Calculated properties

Q: What does PBEsol give for Si: the Si(001) surface with 2 N and 2 H added, structure 09396e?
A: The E − E_start is -1.66 eV.